Calculated properties

The neutral oxygen interstitial in NbTa5As3P3 (P3m1) (supercell of 36 atoms) was studied in optB88-vdW, where its density of electronic states g(E) within roughly 0.4 eV on either side of the Fermi level equals 0.190 states/eV per atom.

A (110) slab of intermetallic TiV2Mo (approximately 9 Å thick) was studied in HISS, where its density of electronic states g(E) within roughly 0.2 eV on either side of the Fermi level equals 0.930 states/eV per atom.